At the r2SCAN level, a (112)-oriented Zr2PtSi2 surface (#71) shows a γ_surf of 1.8 J/m^2. According to r2SCAN, the (102) facet of Mo5SiB2 (molybdenum borosilicide) (#140) has a γ_surf of 2.9 J/m^2. At the r²SCAN+rVV10 level, a (010)-oriented wurtz-stannite Cu2CdSiS4 surface shows a γ_surf of 0.4 J/m^2. At the r2SCAN level, the (201) surface of Sc2Ti2N3 (C2/m) shows a γ_surf of 2.0 J/m^2. According to r²SCAN+rVV10, a (110)-oriented ordered InAs0.5P0.5 surface (#122) has a γ_surf of 0.8 J/m^2. At the r²SCAN+rVV10 level, a (010)-oriented ordered Mg0.25Cd0.75S surface (#31) shows a γ_surf of 0.6 J/m^2. At the r2SCAN level, the (112) surface of Mn2Pd5Cu (I4/mmm) shows a γ_surf of 1.7 J/m^2. According to r2SCAN, a (230)-oriented Ag2CdSiS4 surface (#7) (remark: perhaps lowered by a distortion) has a γ_surf of 0.3 J/m^2.